Simulation summary

compound & case & functional & remark & result \\
\hline
HfO$_2$ doped with 12.5% V (cation-site basis) in the polar orthorhombic Pca2_1 phase, with 3.12% cation vacancies (cation-site basis) as charge compensation & σ = 0, single SQS configuration, Hf$_{27}$V$_4$O$_{64}$ & DFT-r2SCAN & - & ε$_r$^S (static, mean) 26.8; static dielectric constant along the long a axis at fixed strain 22.7; clamped static relative permittivity along b 27.7; low-frequency dielectric constant along [001], the polar axis, at constant strain 29.8 \\
Pca2₁ ZrO$_2$ with Gd on 6.25% and Ta on 6.25% of the cation sites & σ = 0, single SQS configuration, Zr$_{28}$Gd$_2$Ta$_2$O$_{64}$ & DFT-HSE06 & - & ε$_r$^S (static, mean) 25.6; static dielectric constant along the long a axis at fixed strain 21.5; clamped static relative permittivity along b 28.0; low-frequency dielectric constant along [001], the polar axis, at constant strain 27.4 \\
polar orthorhombic ZrO$_2$ (Pca21) with clustered Ce dopants on 12.5% of the cation sites & variable-cell relaxation to zero stress, Zr$_{28}$Ce$_4$O$_{64}$ supercell & DFT-HSE06 & - & ε$_r$^S (static, mean) 27.8; static dielectric constant along the long a axis at fixed strain 22.8; clamped static relative permittivity along b 29.1; low-frequency dielectric constant along [001], the polar axis, at constant strain 31.5 \\
monoclinic (P21/c) ZrO2 with Y on 12.5% of the cation sites and compensating vacancies on 3.12% of the O sites, with the dopants filling adjacent cation planes in turn, normal to the polar phase's a axis & variable-cell relaxation to zero stress, Zr$_{28}$Y$_4$O$_{62}$ supercell & DFT-PBEsol & - & ε$_r$^S (static, mean) 19.9; mean electronic dielectric constant 5.10; lowest principal clamped static permittivity ε^S 16.7; intermediate principal static dielectric constant (strain-clamped) 20.7; greatest principal value of the static relative permittivity tensor at zero strain change 22.2 \\
Ce-doped t-HfO$_2$ (P42/nmc, 12.5% Ce on cation sites) & σ = 0, single SQS configuration, Hf$_{28}$Ce$_4$O$_{64}$ & r²SCAN+rVV10 & this method missed its lab check; the tetragonal cell is distorted, and is tetragonal only on average & ε$_r$^S (static, mean) 26.3; lowest principal clamped static permittivity ε^S 23.7; intermediate principal static dielectric constant (strain-clamped) 27.6; greatest principal value of the static relative permittivity tensor at zero strain change 27.7 \\
8-formula-unit anatase TiO$_2$ cell containing 1 substitutional Ga_Ti and 1 interstitial H_i & stress-free P1 cell, most stable atomic arrangement found, axes from the ideal anatase lattice (a ≤ b), evaluated for a single domain at 0 K with strain clamped & DFT-PBEsol & the same calculation in r2SCAN+rVV10 missed its lab check & average total (electronic + ionic) dielectric constant 45.0; static relative permittivity along the a axis 52.7; static permittivity ε$_b$ 57.4; c-axis static κ 24.9 \\
t-HfO$_2$:Pb (P42/nmc) with 9.38% Pb on the cation sublattice and 4.69% charge-compensating V_O on the O sublattice & σ = 0, single SQS configuration, Hf$_{29}$Pb$_3$O$_{61}$ & DFT-HSE06 & the same calculation in r2SCAN+rVV10 missed its lab check; the tetragonal cell is distorted, and is tetragonal only on average & ε$_r$^S (static, mean) 28.3; lowest principal clamped static permittivity ε^S 23.3; intermediate principal static dielectric constant (strain-clamped) 28.0; greatest principal value of the static relative permittivity tensor at zero strain change 33.5 \\
Ca-doped polar orthorhombic HfO$_2$ (Pca2₁) with Ca on 3.12% of cation sites and charge-compensating vacancies on 1.56% of O sites & (111) film, ε$_{xx}$ = ε$_{yy}$ = +3%, single SQS cell (Hf$_{31}$CaO$_{63}$) & r²SCAN+rVV10 & not checked against measurements & ε$_r$^S (static, mean) 25.8; out-of-plane static dielectric constant at fixed strain 24.5; mean electronic dielectric constant 4.65; static dielectric constant along the long a axis at fixed strain 20.8; clamped static relative permittivity along b 27.5; low-frequency dielectric constant along [001], the polar axis, at constant strain 29.2 \\